First-principles data

| Formula | Symmetry | Case | Functional | Remark | Result |
|---|---|---|---|---|---|
| MoN₂Nb | No. 156 | - | PET-MAD-S 1.6 (machine-learned potential) | - | G_VRH 183.4 GPa; E_VRH 446.1 GPa; elastic tensor component C11 454.3 GPa; elastic tensor component C12 151.0 GPa; elastic tensor component C13 143.7 GPa; elastic tensor component C33 581.4 GPa |
| B1 rubidium chloride | - | Va_Cl⁰ center, simulation box of 32 atoms | PBEsol | - | average nearest-neighbor outward relaxation at the defect site 0.034 angstrom; maximum atomic displacement in the host lattice 0.034 angstrom |
| NbO₈TaY₂ | No. 5 | Ta_Nb⁰ center, simulation box of 48 atoms | HSE06@PBE | - | computed largest E_g near the Fermi energy 5.700 eV; computed HOMO-LUMO energy gap ΔE_HL 5.700 eV |
| ordered Zr₀.₅Ti₀.₅Si | No. 31 | (100) surface, slab thickness = 5.5 Å | PBEsol | - | surface energy σ 2.07 J/m^2 |
| AlGaIn₂O₆ | No. 8 | - | PBE | doubtful | m_h* (harmonic average over directions) 0.810 m₀ |
| scheelite-type silver perrhenate | - | (001) surface, slab thickness = 11.3 Å | r2SCAN | - | mean distance to the closest neighbouring atom 1.875 angstrom; film thickness t from the outermost nuclear positions 10.73 angstrom; shortest interatomic distance d_min 1.734 angstrom |
| Al₂Cu | No. 47 | - | PBEsol | - | electronic density of states near the Fermi level (within about 0.4 eV) 0.330 states/eV per atom |
| AlN₄Sc₂Y | No. 12 | (010) surface, slab thickness = 8.0 Å | PBEsol | doubtful: it includes the strain energy of another functional's geometry | surface energy σ 2.29 J/m^2 |
| ilmenite-type MnGeO3 | R-3 | Bi substituting for Ge, 1 in 8 | LDA | doubtful: it includes the strain energy of another functional's geometry | ΔE_sub 3.52 eV |
| Ga2PAs | P3m1 | (11-20) surface, 7.8 Å film | PBEsol | - | CBM depth below vacuum 3.86 eV |
| AlAuGa | No. 166 | (112̄0) surface, slab thickness = 6.4 Å | PBE | doubtful: it includes the strain energy of another functional's geometry | surface energy σ 0.87 J/m^2 |
| Ge₂Se₇Sn₂Te | - | 2D sheet | r2SCAN | - | mixing enthalpy ΔH_mix with respect to SnGeSe₄ and SnGeTe₄ in the same 2D structure 16.11 meV atom⁻¹ |
| Cu3Ni | Pm-3m | (111) surface, 4.1 Å film | PBEsol | - | mean distance to the closest neighbouring atom 2.420 angstrom; film thickness t from the outermost nuclear positions 2.075 angstrom; shortest interatomic distance d_min 2.420 angstrom |
| GeMg₂O₆Si | No. 146 | Ge_Mg⁰ center (site 1 of 2), 40-atom simulation cell, with respect to the elemental phases | MS2 | doubtful: it includes the strain energy of another functional's geometry | formation energy 5.36 eV |
| ScBiSb2Te6 | - | sheet | PBEsol | doubtful | CBM depth below vacuum 4.55 eV |
| ordered InSe₀.₅S₀.₅ | No. 186 | 2D sheet, 2L | PBE+D3(BJ) | - | cleavage energy E_cl 0.31 J/m^2 |
| Mo | Im-3m | (110) surface, 6.6 Å film | r2SCAN | - | electronic density of states near the Fermi level (within about 0.2 eV) 0.924 states/eV per atom |
| HfO₆Pb₂Ti | No. 99 | Hfᵢ⁰ center, 30-atom simulation cell, with respect to the elemental phases | PBEsol | doubtful: it includes the strain energy of another functional's geometry | formation energy 1.92 eV |
| AlInNSb | No. 160 | Se_N center, 14.3% Se doping | r2SCAN | - | electronic density of states near the Fermi level (within about 0.4 eV) 0.191 states/eV per atom |
| FeB-type MnB | Pnma | (001) surface, 6.1 Å film | rev-vdW-DF2 | doubtful: it includes the strain energy of another functional's geometry | surface energy σ 3.62 J/m^2 |
| β-brass (CuZn) | No. 221 | (110) surface, slab thickness = 12.3 Å | MS2 | - | WF 4.75 eV |
| TaRuNiAl | P4mm | - | SevenNet-0 (machine-learned potential) | doubtful: it relaxed to a cell whose proportions differ from the given one's by over 8% | mean atomic volume 14.4 A^3/atom |
| Li5Al4 | P-3m1 | (11-20) surface, 8.9 Å film | r2SCAN | doubtful: it includes the strain energy of another functional's geometry | surface energy σ 0.91 J/m^2 |
| FeKLaO₆Ta | No. 99 | N_O center (site 1 of 4), 16.7% N doping | HSE03 | not the ground state | net spin magnetization integrated over the cell 4.003 Bohr magnetons; maximum spin magnetic moment on a single atom 3.453 Bohr magnetons |